DFT results

MACE-MPA-0+D3(BJ) (machine-learned potential) predicts that ScSeF (C2/m) (remark: without LO-TO splitting) has a highest zone-center phonon of 356 cm-1.
PBEsol+D3(BJ) predicts that BiTl₃Se₄ (I4/mmm) has a density of states within about 0.2 eV of the Fermi level of 0.412 states/eV per atom.
optB88-vdW gives InSc₂Mg (Cmcm) a volume of 22 Å³/atom.
r²SCAN gives Ga₂SiSe (I-42d) (on the lattice of Ga2SiTe) a calculated band gap of 0.8 eV.
PET-OMAD-S (machine-learned potential) predicts that Ga₄NPAs₂ (P-4m2) has a volume of 19 Å³/atom.
r2SCAN+SOC gives strontium triarsenide (C2/m) (remark: doubtful: it includes the strain energy of another functional's geometry) a formation energy of -0.7 eV/atom.
BEEF-vdW predicts that In₂Rh (Fm-3m) has a lowest optical phonon at the zone centre (negative if imaginary) of 131.2 cm⁻¹.
HSE06 predicts that NiRhCaSi₂ (I-4m2) (+2.4% uniaxial strain along [110], other dimensions held) has a density of states within about 0.2 eV of the Fermi level of 0.461 states/eV per atom, an energy relative to the unstrained cell of 4.580 meV/atom and a uniaxial stress, positive in tension of 3.335 GPa.
r²SCAN predicts that Ir4As4Te3Se (R3) has a volume of 19 Å³/atom.
r²SCAN gives RhNaK₂H₆ (P-3m1) a volume of 17 Å³/atom.
r²SCAN predicts that BaNa₄As₂ (R-3m) (remark: doubtful) has a mean electronic relative permittivity of 7.559 and a long-wavelength refractive index (mean over directions) of 2.749.
PET-OMAD-S (machine-learned potential) predicts that PbPt₂Ti₂Si (P-4m2) has a bulk modulus of 149 GPa.
vdW-DF2 gives Ag₅Ti (P4/mmm) (on the lattice of ZrAg5) a density of states within about 0.2 eV of the Fermi level of 0.605 states/eV per atom, a spin polarisation near the Fermi level of 10.73 % and a largest spin moment on one atom of 0.866 μB.
PBEsol predicts that SnAuMg₄ (I422) (remark: without LO-TO splitting) has a highest zone-center phonon of 257 cm-1.
r2SCAN+rVV10 predicts that PbSn₂GeSe₂Te₂ (Pm) (-0.8% biaxial strain in the (001) plane) has a volume of 29 Å³/atom.
HSE06 predicts that DyCa₂S₃ (P-3m1) has a magnetic moment of 0.7 μB/atom.
HSE06 predicts that orthorhombic zinc silicon nitride (Pna2₁) (+1.8% shear strain between [001] and [100]) has a calculated band gap of 4.8 eV.
EAM (force field) gives L12 Cu₃Au a lowest optical phonon at the zone centre (negative if imaginary) of 117.4 cm⁻¹.
r2SCAN+rVV10 predicts that MgScRhSn (F-43m) has a density of states within about 0.2 eV of the Fermi level of 0.505 states/eV per atom.
HSE06 gives zirconium germanate (Cmmm) a calculated smallest direct gap of 3.078 eV.
PBEsol predicts that In3GaP3As (Cm) (-2.4% biaxial strain in the (001) plane) has a lowest optical phonon at the zone centre (negative if imaginary) of 41.43 cm⁻¹.
SevenNet-0 (machine-learned potential) gives CdSnPAs (Cc) a bulk modulus of 50 GPa.
MACE-MPA-0 (machine-learned potential) gives In₃Co₂Hf₃ (P-62m) (remark: without LO-TO splitting) a highest zone-center phonon of 176 cm-1.
r2SCAN+rVV10 predicts that Cu3Sn (P63/mmc) (+1.5% biaxial strain in the (11-20) plane) has an energy relative to the unstrained cell of 2.713 meV/atom and a mean in-plane stress, positive in tension of 2.175 GPa.
HSE06 predicts that KB₃S₅ (P1) (+1.2% uniaxial strain along [010]) has a lattice constant a of 5.478 Å, a lattice constant b of 6.132 Å, a density of 1.984 g/cm³, a mean distance to the nearest neighbour of 1.981 Å, a shortest distance from B to its first shell of neighbours of 1.765 Å and a longest distance from B to its first shell of neighbours of 1.956 Å.
PBEsol predicts that K2RuZnC6N6 (Fm-3m) has a lowest optical phonon at the zone centre (negative if imaginary) of -78.70 cm⁻¹.
PBEsol+DMFT predicts that Sn3VS7Te (P3m1) has a largest lasting moment of a d shell in the paramagnet of 1.376 μB, a largest instantaneous moment of a d shell of 2.179 μB and a mass enhancement of the quasiparticles of 2.492.
PBEsol predicts that Zn₂MgS₂Te (P3m1) has a bulk modulus of 60 GPa.
r2SCAN+SOC predicts that Zr₂Hf₂CN₃ (P3m1) has a density of states within about 0.2 eV of the Fermi level of 0.245 states/eV per atom.
PBEsol gives Ag2Au2SnSb (P4mm) a volume of 20 Å³/atom.
MACE-MPA-0 (machine-learned potential) predicts that Sn₂Pb₂S₃Se (R-3m) (remark: without LO-TO splitting) has a highest zone-center phonon of 241 cm-1.
rVV10 predicts that HfVI6 (P-31m) (remark: not the ground state; doubtful: the gap is so narrow that the bands may be inverted) has a hole mass (harmonic mean over directions) of 1.231 m_e.